Calculated properties

Q: What does HSE06 on r2SCAN+rVV10 geometries give for a Pbcn-phase Hf₀.₅Zr₀.₅O₂ supercell with substitutional doping of 3.12 Sc per 100 cations and 1.56 F per 100 anions (0 GPa, Zr₁₆Hf₁₅ScO₆₃F quasirandom supercell, single configuration) (remark: not checked against measurements)?
A: The relative energy with respect to the ferroelectric Pca2_1 phase is 23.5 meV per formula unit.